Computed values

## MoPt4(100) surface (space group I4/m), 6.2 Å film
r2SCAN+SOC results
vacuum work function: 5.3 eV

## HfSiO4 (space group I41/amd), Ir substituting for Hf, 1 in 8
HSE06 hybrid DFT results
remark: doubtful: the result may have an error that comes from the set-up or the analysis
mean dopant–neighbour distance over the 8 closest atoms: 2.223 angstrom

## Er2O2Se (space group P-3m1)
MS-PBEl results
mean density of states in a window of roughly ±0.2 eV centred on EF: 2.034 states/eV per atom
spin polarization near the Fermi level: -97.43 %
highest spin moment of any atom: 2.792 μB

## Sc2Si3Ge3 (space group C2/m)
r2SCAN meta-GGA results
Debye temperature derived from elastic moduli: 478.9 K

## Ti3FeAl3Si2 (space group P31m), Ga_Si, 1 in 6
DFT (PBEsol) results
substitution energy E_sub: 0.3 eV

## Li3SrTa4O12 (space group Im-3), Zn_Li, 1 in 6
WC results
remark: doubtful: it includes the strain energy of another functional's geometry
substitution energy E_sub: 3.1 eV

## Pt5Ga3 (space group Pbam)
r2SCAN meta-GGA results
K0: 202 GPa

## Sc5Sb4Te(001) surface (space group I4/m), 11.6 Å film
DFT (PBEsol) results
calculated energy gap: 0.0 eV

## ScIn2S4 (space group Imma), V_S⁰ (next to 2 In and 2 Sc), 28-atom cell, from the pure elements
PET-MAD-S 1.6 (machine-learned potential) results
ΔEf: 2.0 eV

## HgZn4S3Se2(100) surface (space group Imm2), 5.9 Å film
HSE06 hybrid DFT results
IP: 6.3 eV

## hcp tin(0001) surface, 5.3 Å film
HSE06 hybrid DFT results
mean density of states in a window of roughly ±0.2 eV centred on EF: 0.372 states/eV per atom

## Mn2IrO4 (space group Cmmm)
rSCAN results
remark: doubtful: it includes the strain energy of another functional's geometry
formation energy from the elements: -1.5 eV atom⁻¹

## InAl3P3As (space group R3m), neutral In vacancy, 32-atom cell, from the pure elements
BLYP results
remark: doubtful: it includes the strain energy of another functional's geometry
ΔEf: 2.8 eV

## LaIrGeN(100) surface (space group P4/nmm), 10.1 Å film
DFT (PBEsol) results
surface energy σ: 1.4 J/m2

## Si3C (space group R3), Si_C⁰ (site 3 of 3), 48-atom cell
DFT (PBEsol) results
calculated largest Eg near the Fermi energy: 0.332 eV
calculated electronic gap between occupied and empty levels: 0.332 eV

## BeCdGe2As4 (space group I-4), Ge_As⁰, 32-atom cell, from the pure elements
r2SCAN meta-GGA results
ΔEf: 1.1 eV

## ScHf2Co4Si4 (space group C2/m), Sc_Hf⁰, 33-atom cell
r2SCAN meta-GGA results
average outward displacement of the defect's nearest neighbors: 0.003 angstrom
maximum displacement of a host atom from its unrelaxed position: 0.024 angstrom

## La3Cu2Zn7 (space group C2/m), Au_Cu, 1 in 6
HSE06 hybrid DFT results
substitution energy E_sub: -0.8 eV

## Zr3IrRh2Zn3(10-10) surface (space group P-62m), 6.3 Å film
HSE06 hybrid DFT results
vacuum work function: 3.8 eV

## VSnPtSe6 (space group Cm), 2D slab, 2 layers
r2SCAN+D3(BJ) results
total magnetic moment per atom: 0.1 μB per atom

## BaSc2Se4O12 (space group P-1), Bi_Se (site 2 of 2), 1 in 8
DFT (PBEsol) results
cell spin magnetic moment: 1 μB
highest spin moment of any atom: 0.226 μB

## wolframite indium tantalate, Nb_In, 1 in 4
r2SCAN meta-GGA results
cell spin magnetic moment: 2 μB
highest spin moment of any atom: 1.384 μB

## V3S2, 2D slab
WC results
vacuum work function: 4.3 eV

## Nb5Te4 (space group I4/m), Se substituting for Te, 1 in 12
HSE06 hybrid DFT results
substitution energy E_sub: -0.6 eV